Computed values

Li2ZnSi (F-43m) by HSE06 → calculated smallest direct gap 1.699 eV
orthorhombic cesium mercury gallium telluride CsHg2GaTe4 (I222, No. 23), (001)-oriented surface, t_film = 9.4 Å by rMS-RPBEl → E_vac − E_VBM 5.31 eV
tetragonal intermetallic CrFeRh14 (P4/mmm, No. 123), Cu_Rh (site 2 of 5), on 1 of 28 sublattice sites by PBEsol → near-Fermi-level density of states (DOS, window half-width ≈ 0.4 eV) 1.188 states/eV per atom, spin polarization ratio near the Fermi energy 8.21 %, net spin magnetisation per cell 6.468 Bohr magnetons, largest atomic spin magnetic moment 2.718 Bohr magnetons
tetragonal BaAlSiF (P4/nmm, No. 129), (100)-oriented surface, t_film = 16.8 Å by HISS → calculated smallest direct gap 0.274 eV
hexagonal intermetallic Cu3Al (P63/mmc, No. 194) by r2SCAN+D3(BJ)-ATM → near-Fermi-level density of states (DOS, window half-width ≈ 0.2 eV) 0.293 states/eV per atom
trigonal PdAs2O6 (P-31m, No. 162), (11-20)-oriented surface, t_film = 7.4 Å by PBEsol (remark: doubtful: the gap is so narrow that the bands may be crossed or inverted) → calculated smallest direct gap 0.179 eV
monoclinic intermetallic Ba2CaPt7Al2 (C2/m, No. 12), Cd_Al, on 1 of 6 sublattice sites by r2SCAN → near-Fermi-level density of states (DOS, window half-width ≈ 0.4 eV) 0.383 states/eV per atom
MgSc4PdCu2 (R-3m) by PBEsol → near-Fermi-level density of states (DOS, window half-width ≈ 0.2 eV) 0.793 states/eV per atom, isotropic shear modulus μ (Hill approximation) 32.53 GPa, Young's modulus E in the Hill approximation 86.61 GPa, elastic stiffness coefficient c11 136.7 GPa, elastic stiffness coefficient c12 67.95 GPa, elastic stiffness coefficient c13 54.74 GPa
LiScTi2O6 (Pmc21) by N12 (remark: doubtful) → effective mass of electrons 2.58 m_e
monoclinic intermetallic HfZn3AlGa2 (C2/m, No. 12) by LDA → near-Fermi-level density of states (DOS, window half-width ≈ 0.4 eV) 0.302 states/eV per atom
tetragonal aluminum tungsten oxide Al2WO6 (P42/mnm, No. 136), vanadium at the W position, on 1 of 4 sublattice sites by WC (remark: doubtful) → net spin magnetisation per cell 0.108 Bohr magnetons, largest atomic spin magnetic moment 0.015 Bohr magnetons
tetragonal cesium ruthenium oxide Cs4RuO4 (I4/m, No. 87), (001)-oriented surface, t_film = 8.8 Å by HSEsol (remark: not the ground state) → calculated energy band gap 1.86 eV
tetragonal Mn4VFeGe2N2 (I422, No. 97) by r2SCAN (remark: doubtful) → near-Fermi-level density of states (DOS, window half-width ≈ 0.4 eV) 0.602 states/eV per atom, spin polarization ratio near the Fermi energy -39.28 %, largest atomic spin magnetic moment 3.086 Bohr magnetons
intermetallic Rh3Pt7, film, in (100) orientation,, thickness ≈ 14 Å, indexed as {110} in the underlying cubic cell, Ru substituted for the outermost Pt by PBEsol → mean distance to the closest neighbouring atom 2.631 Å, distance between the outermost atomic planes 12.03 Å, distance from a substituted site to the nearest host atom in the film 2.524 Å
tetragonal intermetallic Ti2TaNi2Al5 (P4/mbm, No. 127), (100)-oriented surface, t_film = 12.9 Å by r2SCAN → near-Fermi-level density of states (DOS, window half-width ≈ 0.2 eV) 0.500 states/eV per atom
monoclinic Sr2Sc2Ag2TeSe5 (Cm, No. 8) by HSE06 → strong-absorption edge at α = 10 × 10⁴ cm⁻¹ 2.830 eV, reflectance at 589 nm 25.27 %, index of refraction n for 589 nm light 3.019, extinction coefficient κ (λ = 589 nm) 0.079, index of refraction n for 193 nm light 2.135, extinction coefficient κ (λ = 193 nm) 1.607